SiO₂ on Si(001) with 1.5% biaxial tension, Si atom (bonded to 4 O at 1.62 to 1.64 Å; 5.4 Å from the defect's centre; 4.0 Å into the amorphous SiO2 from the other interface) at interstitial H (charge +1; 4.7 Å into the amorphous SiO2 from the interface) in a stack by r²SCAN ΔSCF on HSE06 geometries (remark: atoms' shifts narrowly missed their lab check; one small model of the interface; the frozen core made Si's shifts 12% too large in test molecules; includes this model's interface dipole) => Si 2p binding energy shift with respect to the average in the interior of defect-free silicon 5.12 eV